HSE06 ΔSCF on r2SCAN+rVV10 geometries run on OH-terminated amorphous SiO₂ (4.1 OH nm⁻²), surface O atom (bonded to Si, and to C of the adsorbate; 2.3 Å below the adsorbate-free surface's top heavy atom) beside reacted C2H2 (inserted into a surface Si-O bond), surface concentration Γ = 0.69 nm⁻² (remark: its lab check passed, but had no case like this; one small patch, and a learned potential made the glass; the surface is metastable, as it has a lower form; other products may be lower) finished: oxygen 1s ionisation energy referred to the adsorbate-free surface's vacuum level after calibration against a single measured line = 538.68 eV, O 1s chemical shift referenced to the substrate's own O 1s line = 0.51 eV